Within rev-vdW-DF2 on r2SCAN+rVV10 geometries, the reaction Sc-O + H2O → Sc-OH + H-O of one molecule with one Sc-O bond in Sc₂O₃ with an amorphous structure (local geometry of one bond selected for a low transition state: length 2.02 Å, Sc–O–Sc angles involving it 98° and 123°, 6 O nearest neighbours at the attacked Sc, 3 Sc at the leaving O) (remark: the same calculation in r2SCAN+rVV10 missed its lab check on reaction energies; a learned potential made the glass; other bonds change too; the search is unsure in glasses with a metal; the attacked bond doesn't fully break) is found to have a reaction energy (from the free gas and the empty glass, negative if favourable) of -0.47 eV.